According to WC, Ag2AlBSe4 (I-4) has a computed largest energy gap near the Fermi level of 1.174 eV and a computed HOMO-LUMO gap of 1.174 eV.
According to PBEsol+DMFT, a (110)-oriented surface of Mn-Fe-Ni compound Mn3FeNi2 (P4/mmm) (slab thickness = 6.0 Å) has a maximum long-time d-shell magnetic moment in the paramagnetic phase of 3.815 μB and an instantaneous d-shell moment (maximum over sites) of 3.914 μB.
At the r²SCAN level, a (11-20)-oriented surface of titanium indium nitride Ti2InN (R-3m) (slab thickness = 9.2 Å) shows a N(E) within ~0.2 eV of E_F of 0.533 states/eV per atom.
According to HISS, a (11-20)-oriented CoAs2O6 surface (P-31m) (slab thickness = 7.2 Å) (remark: not the ground state) has an ionization potential (IP) of 9.32 eV.